r2SCAN+rVV10//rev-vdW-DF2 run on HN(CH3)2(ads) → N(CH3)2(ads) + H(ads) on Al-terminated NiAl(100) (remark: not checked against measurements) finished: reaction energy (each species adsorbed separately) = -0.64 eV
r2SCAN+rVV10//rev-vdW-DF2 run on H transfer to the surface (SiH4* → SiH3* + H*) on the Si-terminated NiSi2(111) slab with a preadsorbed Ni layer of 13.0 atoms nm⁻², slab area 1.15 × 10⁻¹⁴ cm² per cell (remark: not checked against measurements) finished: reaction energy (each species adsorbed separately) = -0.64 eV
RPBE//rev-vdW-DF2 run on surface reaction Hf(NH3)Br2_ads → HfBr2_ads + NH3_ads at the Hf/N-terminated (100) surface of HfN (remark: this method puts whole depositions too far uphill) finished: reaction energy (each species adsorbed separately) = 0.04 eV
rev-vdW-DF2 run on cleavage of CH3C(O)CHCCH2* into CH3CCHCCH2* and O* on Al/Cu-terminated η2-CuAl(001) (setting with b shortest and a longest) (remark: not checked against measurements) finished: reaction energy (each species adsorbed separately) = -0.35 eV
RPBE//rev-vdW-DF2 run on surface reaction Co(CH2CHCH2)(CO)_ads → Co(CH2CHCH2)_ads + CO_ads at the Co/Si-terminated (110) surface of CoSi2 (remark: this method puts whole depositions too far uphill) finished: reaction energy (each species adsorbed separately) = -1.06 eV
rev-vdW-DF2//r2SCAN+rVV10 run on Si(100)-(2×1) slab fully F-capped at the dimers, one F per dimer atom, etch step (*Si)GeF3 → *SiF + GeF2(g) (GeF2 leaving; once the site has reacted with 2 F2; Ge in place of the reacting Si atom), periodic surface cell, 1.18 nm² in area (remark: r2SCAN+rVV10 missed its lab check on desorption) finished: reaction energy (to the separated products) = 0.12 eV
rev-vdW-DF2 run on the reaction Ir(chd)* → Ir* + chd* on Ir(100), chd: 1,3-cyclohexadiene (remark: this method puts whole depositions too far uphill) finished: reaction energy (each species adsorbed separately) = -0.11 eV
ωB97M-V//r2SCAN+rVV10 run on α-AlF3(01-12) at the pentacoordinated surface site, ligand transfer F* + HBr → Br* + HF, which hands Br to a top Al atom (originally bonded to 5 F), periodic surface cell, 1.92 nm² in area (remark: not checked against measurements; the ligand ends on another atom) finished: reaction energy (from the separated reactants to the separated products) = 0.33 eV
rev-vdW-DF2//r2SCAN+rVV10 run on Si(001) 2×1 surface without co-adsorbates, reaction CH3* + H* → CH4(g) (recombinative desorption) at facing atoms of two dimer rows (Ge-CH3 and Ge-H), slab model with a 2.36 nm² lateral cell (remark: not checked against measurements; a bare dimer is flat rather than buckled in some state; a state with two lone dangling bonds may have a lower, spin-polarized form; its electronic state is in doubt) finished: reaction energy (to the adsorbed products, before desorption) = 0.97 eV
r2SCAN+rVV10//rev-vdW-DF2 run on surface reaction CHCO_ads → CH_ads + CO_ads at the Al/Ru-terminated (110) surface of RuAl (remark: not checked against measurements; the slab's lower magnetic state isn't used) finished: reaction energy (each species adsorbed separately) = -1.31 eV
RPBE//rev-vdW-DF2 run on the reaction Si2H6* + Cl* → SiH3SiH2* + HCl* on Si-terminated MnP-type RhSi(011) (axes b < a < c) precovered with 8.8 Cl per nm², 1.58 nm² cell (remark: not checked against measurements; an adsorbed state may be short-lived) finished: reaction energy (each species adsorbed separately) = 0.43 eV
rev-vdW-DF2 run on decomposition step of surface-bound cyclic CH(SiI)CHCHCHCH to cyclic CH(Si)CHCHCHCH plus adsorbed I on Si/Ti-terminated Ti5Si3(0001) (remark: not checked against measurements; the program warned about an electronic state) finished: reaction energy (each species adsorbed separately) = -1.12 eV